First-principles data

Compound & System & Theory & Remark & Initial-state part of the Zr 3d5/2 shift (relative to Zr bonded to 3 N and 5 C in gaseous ZrCp(NMe2)3) [eV] \\
\hline
clean β-Si3N4(0001) surface & Zr atom (bonded to 3 N and C, and to 3 N of the surface) of intact adsorbed ZrCp(NMe2)3, adsorbate coverage of 0.67 per nm² & r²SCAN ΔSCF on r²SCAN+rVV10 geometries & not checked against measurements; the surface is metastable, as it has a lower form; partly dissociated, with a bond stretched by over 18%; less sure for a transition metal in a compound & 3.05 \\